Computed values

transition-state theory on ωB97M-V//r2SCAN+rVV10 predicts that the reaction O-AlEt2* + H2O2 → O-AlEt(OEt)* + H2O (oxidant's insertion; following O-H* + AlEt3 → O-AlEt2* + C2H6; the grafted Al is bonded to one O and one OH of the surface) on hydroxylated α-Al2O3(0001), with 15.3 bridging OH per nm² (1.37 nm² cell) (remark: not checked against measurements) has a log10(k/s⁻¹) from the adsorbed state at 300 °C of 5.8 and a log10(k/s⁻¹) from the adsorbed state at 400 °C of 6.7.
transition-state theory on r2SCAN+rVV10 predicts that the reaction N-H* + BMe3 → N-BMe2* + CH4 (first ligand exchange) on β-Si₃N₄(0001) terminated with 6.0 NH₂ and 6.0 NH groups per nm² (slab area 1.50 nm² per cell) (remark: this method missed its lab check on barriers) has a log10(k/s⁻¹) from the adsorbed state at 300 °C of 0.9 and a log10(k/s⁻¹) from the adsorbed state at 400 °C of 2.8.
transition-state theory on r2SCAN+rVV10 predicts that the reaction O-H* + O-Ge(OH)3* → (O)2Ge(OH)2* + H2O (condensation; following O-H* + GeCl4 → O-GeCl3* + HCl and then O-GeCl3* + H2O → O-GeCl2(OH)* + HCl and then O-GeCl2(OH)* + H2O → O-GeCl(OH)2* + HCl and then O-GeCl(OH)2* + H2O → O-Ge(OH)3* + HCl; the grafted Ge is bonded to one O of the surface) on OH-functionalized amorphous SiO₂ (4.1 groups/nm²) (slab area 1.45 nm² per cell) (remark: not checked against measurements; one patch of a glass that a learned potential made) has a barrier-crossing rate constant at 100 °C expressed as log10(k/s⁻¹) of 4.6, a barrier-crossing rate constant at 200 °C expressed as log10(k/s⁻¹) of 6.1, a barrier-crossing rate constant at 300 °C expressed as log10(k/s⁻¹) of 7.1 and a barrier-crossing rate constant at 400 °C expressed as log10(k/s⁻¹) of 7.8.
transition-state theory on rev-vdW-DF2//r2SCAN+rVV10 gives the etch step (*Ge)GeHCl2 + HF(g) + H2O(g) → *GeH + GeHCl2F(g) + H2O(g) (HF breaking the last Ge-Ge back bond, with H2O as the proton's relay) on Ge(111):H (1 H per top Ge) (supercell cross-section 1.25 nm²) (remark: r2SCAN+rVV10 missed its lab check on barriers; a lower path may exist) a log10(k/s⁻¹) for barrier crossing from the adsorbed state at 25 °C of -20.3, a log10(k/s⁻¹) for barrier crossing from the adsorbed state at 250 °C of -6.8 and a log10(k/s⁻¹) for barrier crossing from the adsorbed state at 600 °C of 0.3.
transition-state theory on HSE06-D3(BJ)//r2SCAN+rVV10 predicts that the reaction Ga(C2H5)3(g) → Ga(C2H5)2* + C2H5* (dissociative adsorption; Ga(C2H5)2 goes to the Si rest atom and C2H5 to the Si adatom) at an adatom and the nearest rest atom (bare Si and bare Si) on 2×2 adatom structure of clean Si(111) (periodic surface cell, 1.54 nm²) (remark: r2SCAN+rVV10 missed its lab check on barriers) has a log10(k/s⁻¹) from the adsorbed state at 400 °C of 11.1, a log10(k/s⁻¹) from the adsorbed state at 600 °C of 11.5, a log10(k/s⁻¹) from the adsorbed state at 800 °C of 11.7 and a log10(k/s⁻¹) from the adsorbed state at 1000 °C of 11.9.